DFT results

We ran r2SCAN with spin-orbit coupling, self-consistent on tetragonal Heusler CoRh₂Sb and found that its MAE per unit volume K in r2SCAN with self-consistent spin-orbit coupling is 0.91 MJ/m³ and its MCA energy per magnetic atom calculated self-consistently with r²SCAN is 0.331 meV.
When FeTa₄Si in #124 is calculated with r2SCAN with spin-orbit coupling, self-consistent, the MAE per unit volume K in r2SCAN with self-consistent spin-orbit coupling is -3.11 MJ/m³ and the MCA energy per magnetic atom calculated self-consistently with r²SCAN is -1.862 meV.
When SrMnBi2 in I4/mmm is calculated with r2SCAN with spin-orbit coupling, self-consistent, the MAE per unit volume K in r2SCAN with self-consistent spin-orbit coupling is 1.61 MJ/m³ and the MCA energy per magnetic atom calculated self-consistently with r²SCAN is 1.234 meV.
When Cr₃CoTe₆ in #162 is calculated with r2SCAN with spin-orbit coupling, self-consistent, the MAE per unit volume K in r2SCAN with self-consistent spin-orbit coupling is 2.09 MJ/m³ and the MCA energy per magnetic atom calculated self-consistently with r²SCAN is 0.801 meV.
When Fe₁₂BP₅ in #189 is calculated with r2SCAN with spin-orbit coupling, self-consistent, the MAE per unit volume K in r2SCAN with self-consistent spin-orbit coupling is 1.09 MJ/m³ and the MCA energy per magnetic atom calculated self-consistently with r²SCAN is 0.108 meV.
When IrCo₄Y in #187 is calculated with r2SCAN with spin-orbit coupling, self-consistent, the MAE per unit volume K in r2SCAN with self-consistent spin-orbit coupling is 23.84 MJ/m³ and the MCA energy per magnetic atom calculated self-consistently with r²SCAN is 3.271 meV.
We ran r2SCAN with spin-orbit coupling, self-consistent on Pt₄Co₃Sb in #139 and found that its MAE per unit volume K in r2SCAN with self-consistent spin-orbit coupling is -1.47 MJ/m³ and its MCA energy per magnetic atom calculated self-consistently with r²SCAN is -0.356 meV.
When Pd₃Fe₂ in #63 is calculated with r2SCAN with spin-orbit coupling, self-consistent, the MAE per unit volume K in r2SCAN with self-consistent spin-orbit coupling is 0.68 MJ/m³ and the MCA energy per magnetic atom calculated self-consistently with r²SCAN is 0.151 meV.